Simulation summary

Task: estimate the BLYP result for ReSTe (001) (F-43m) (film thickness 15.3 Å) (remark: doubtful: it includes the strain energy of another functional's geometry).
Answer: surface energy γ 0.26 J/m²

Task: estimate the PBEsol result for MgNi2Ga (110) (Fm-3m) (film thickness 4.1 Å).
Answer: surface energy γ 1.22 J/m²

Task: estimate the PBE result for EuS (001) (Fm-3m) (film thickness 11.4 Å) (remark: doubtful: it includes the strain energy of another functional's geometry).
Answer: surface energy γ 0.44 J/m²

Q: What does optB88-vdW give for the (100) surface of Ag2CuSn (Pmn21) (6.9 Å film) (remark: doubtful: it includes the strain energy of another functional's geometry)?
A: The surface energy γ is 0.84 J/m².

Task: estimate the MACE-MPA-0 (machine-learned potential) result for the (10-10) surface of wurtzite MgTe (P63mc) (11.9 Å film).
Answer: surface energy γ 0.28 J/m²

Q: What does PBE give for CdZn4SSe4 (100) (Imm2) (film thickness 6.1 Å)?
A: The surface energy γ is 0.34 J/m².

Task: estimate the PET-OMat-S (machine-learned potential) result for NiTi2 (111) (Fm-3m) (film thickness 10.0 Å).
Answer: surface energy γ 1.26 J/m²

Q: What does r2SCAN give for zinc-blende CdSe (110) (film thickness 4.4 Å)?
A: The surface energy γ is 0.31 J/m².

Task: estimate the PET-OMat-S (machine-learned potential) result for the (110) surface of MnRh (Pm-3m) (4.2 Å film).
Answer: surface energy γ 1.94 J/m²

Q: What does PBE give for rutile HfO2 (001) (P42/mnm) (film thickness 14.6 Å)?
A: The surface energy γ is 1.78 J/m².

Q: What does PBE give for MoPt2-type VNi2 (001) (film thickness 3.8 Å) (remark: doubtful: it includes the strain energy of another functional's geometry)?
A: The surface energy γ is 2.66 J/m².

Task: estimate the PET-OMAD-S (machine-learned potential) result for the (11-20) surface of RbLaCl4 (R-3m) (5.1 Å film).
Answer: surface energy γ 0.06 J/m²

Task: estimate the PET-OMAD-S (machine-learned potential) result for TiSnSe4 (110) (Imma) (film thickness 5.2 Å).
Answer: surface energy γ 0.29 J/m²

Q: What does PBE give for KIn2Ga2 (100) (I4/mmm) (film thickness 11.5 Å) (remark: doubtful: it includes the strain energy of another functional's geometry)?
A: The surface energy γ is 0.40 J/m².

Task: estimate the SevenNet-0+D3(BJ) (machine-learned potential) result for a (100) slab of TiO2(B) (C2/m) (film thickness 5.9 Å).
Answer: surface energy γ 0.67 J/m²
When TiO2 (rutile, P42/mnm) is measured, the mean surface energy is 2.2 J/m² (calorimetry).

Q: What does PBEsol give for ZrTiGe2 (11-20) (P-6m2) (film thickness 5.9 Å) (remark: doubtful: it includes the strain energy of another functional's geometry)?
A: The surface energy γ is 1.90 J/m².